one Se atom on free-standing monolayer h-BN with a four-atom hole (one N and its three neighbours), at its deepest site by r²SCAN+rVV10 (remark: bonds of the sheet break open) => size of the largest atomic moment that opposes the main one (in its PAW sphere) 0.47 μB, size of the largest atomic moment (in its PAW sphere) 0.57 μB
one Ne atom on free-standing monolayer 1H-MoS2 with a vacancy of one Mo and three of its S neighbours (cut from the upper face), at the transition state for passing through by RPBE-D3(0) on r²SCAN+rVV10 geometries (remark: the defect has reconstructed, with an atom moved to another site) => size of the largest atomic moment that opposes the main one (in its PAW sphere) 0.36 μB, size of the largest atomic moment (in its PAW sphere) 0.37 μB